First-principles data

[DFT (r2SCAN)] YbBiO4 (space group P2/c): computed band gap = 0.55 eV
[r2SCAN+U] orthorhombic Cr2B2O5 (space group Cmmm): density = 1.98 g cm⁻³
[r2SCAN+D4] monoclinic PI4Cl3 (space group Cm): volume = 41.1 Å3/atom
[DFT-PBE] hexagonal Ho5Tl4 (space group P63/mcm): density = 10.91 g cm⁻³, ΔE vs. competing phases = -5 meV atom⁻¹, DOS at EF = 0.76 per eV per atom
[DFT (r2SCAN)] tetragonal Ba2VO4 (space group I4/mmm): density = 6.09 g cm⁻³, ΔE vs. competing phases = 24 meV atom⁻¹, atomisation energy per atom = 5.83 eV atom⁻¹
[DFT (r2SCAN)] rhombohedral Ni2AuSn2Sb2 (space group R-3m): bulk modulus B = 98 GPa
[r2SCAN+U] monoclinic CaV2SiO6 (space group Cc): ΔHf = -2.88 eV atom⁻¹
[DFT (r2SCAN)] hexagonal Ba2Ca3AuSb3 (space group P63/mcm), spin polarisation off: density = 5.24 g cm⁻³, atomisation energy per atom = 3.53 eV atom⁻¹, DOS at EF = 0.05 per eV per atom